hybrid DFT (HSE06) run on interstitial O near the interface of Al2O3 on cation-terminated In0.5Ga0.5As(001), 6.0 Å into the In0.5Ga0.5As from interface 2, the lower cation-terminated (001) face of In0.5Ga0.5As against Al2O3, bonded to 1 As + 1 Ga + 1 In at charge +2, bonded to 2 Ga + 2 In at charge -2 (remark: one site in one model; its depth differs with its charge; this method missed its lab check) finished: Fermi contact coupling of 75As at the atom carrying the most spin, charge state +1 = 76.3 MHz